Calculated properties

| Crystal | Symmetry | System | Functional | Result |
|---|---|---|---|---|
| monoclinic In₂GeGa₂Te₅ | Cm | Al(Ga) defect (site 2 of 2), site fraction 1/6 | HSE06 hybrid DFT | substitution energy E_sub -0.20 eV |
| tetragonal ordered MgS₀.₅Te₀.₅ | I4̄2d | (110) surface plane, t_film = 10.7 Å | MS1 | surface energy σ 0.47 J/m2 |
| TaMn | Pm-3m | (110) surface, 6.4 Å film | HSE06 hybrid DFT | net spin moment 0.81 μB/atom |
| orthorhombic La₃Ir₃Ga₂ | Cmcm | (010) surface plane, t_film = 11.8 Å | r2SCAN meta-GGA | average nearest-neighbor distance 2.695 Å; height difference between the highest and lowest nuclei in the film 9.983 Å; shortest interatomic distance 2.474 Å |
| trigonal ordered Ge₀.₂₅Si₀.₇₅ | P3m1 | - | AM05 | calculated maximum gap around the Fermi energy 0.301 eV; calculated electronic gap between occupied and empty levels 0.301 eV |
| tetragonal ScZrAl | I4mm | (110) surface plane, t_film = 11.1 Å | HISS | workfunction 3.66 eV |
| orthorhombic VWAsP | Pmn2₁ | (010) surface plane, t_film = 11.4 Å | HSE06 hybrid DFT | workfunction 4.82 eV |
| V2MoMn | Pmma | - | DFT (PBEsol) | Debye temperature from elastic constants 506.7 K |
| Ru₄CuAl₅ | - | slab cut parallel to the (110) plane, ~9 Å thick ({310} of the parent cubic lattice), outermost Ru replaced by Pt | DFT (PBEsol) | workfunction 4.54 eV |
| tetragonal MgMnCu₂S₄ | I4̄2m | (100) surface plane, t_film = 13.3 Å | HSE06 hybrid DFT | DOS within ~0.2 eV of EF 0.184 states/eV per atom; spin polarization P close to the Fermi level 100 %; maximum local spin moment 4.268 μB |
| monoclinic ZnSnAsSb | Cc | - | HISS+SOC | calculated minimum direct energy gap 0.591 eV; hole effective mass (harmonic mean over directions) 0.076 m_e |
| GeSi11 | R3 | Sn substituting for Ge, 1 in 4 | MACE-MPA-0 (machine-learned potential) | substitution energy E_sub 0.50 eV |
| tetragonal Y₃RhZn₂ | P4/mmm | neutral v(Y) defect (8-fold site), pure-element reservoirs, 24-atom supercell | MACE-MPA-0 (machine-learned potential) | energy of formation 2.10 eV |
| trigonal TaTi₂O₆ | P3̄1m | (112̄0) surface plane, t_film = 5.0 Å | DFT (PBEsol) | valence band maximum below the vacuum level 4.41 eV |
| trigonal VHf₂Se₆ | P3̄1m | - | r2SCAN meta-GGA | DOS within ~0.4 eV of EF 0.368 states/eV per atom; spin polarization P close to the Fermi level 67.49 %; maximum local spin moment 1.509 μB |
| monoclinic Mg₃Cd₃SeSTe₄ | Cm | - | DFT (PBEsol) | atomic volume 30.6 Å³/atom |
| orthorhombic Rb₂RhCo₂S₄ | Fmmm | - | HISS | maximum local spin moment 1.089 μB |
| triclinic CuPbF₆ | P1̄ | neutral v(Pb) defect, 32-atom supercell | HSE06 hybrid DFT | calculated electronic gap between occupied and empty levels 1.355 eV |
| TiWO3 | C2/m | - | HSE06 hybrid DFT | DOS within ~0.2 eV of EF 0.347 states/eV per atom |
| trigonal Li₂HfBr₆ | P3̄1m | - | HSEsol | calculated minimum direct energy gap 4.487 eV |
| ilmenite-type ZnGeO3 | R-3 | Co substituting for Zn, 25% Co | DFT (PBEsol) | net spin magnetic moment per cell 3 μB; maximum local spin moment 2.501 μB |
| trigonal MgYAu₂Zn₂ | P3̄m1 | (112̄0) surface plane, t_film = 8.9 Å | r2SCAN+D3(BJ) | workfunction 4.20 eV |
| tetragonal Sr₂Mg₃GaSn₄ | P4̄m2 | neutral Bᵢ defect, 30-atom supercell | r2SCAN+SOC | DOS within ~0.4 eV of EF 0.269 states/eV per atom |
| SiSn | Pmna | (100) surface, 4.2 Å film, hydrogen-capped | DFT (PBEsol) | calculated minimum direct energy gap 1.640 eV |